Computed values

When an O atom (bonded to 1 In, 1 Ga and 1 Zn; 2.80 Å from the defect) at interstitial H (charge -1; as a hydroxyl; nearest metals Zn at 2.5 Å, Zn at 2.5 Å, Zn at 3.2 Å, Ga at 3.6 Å and In at 3.6 Å) in amorphous InGaZnO4 of low density (4.75 g/cm³) is calculated with DFT (r2SCAN) (remark: such values missed their lab check; a learned potential made the glass; metals trap two of the electrons, and in HSE06 such forms are almost never as stable as charge +1), the electric quadrupole coupling constant C_Q of the O-17 nucleus is 3.79 MHz and the asymmetry parameter η of the electric field gradient tensor is 0.17.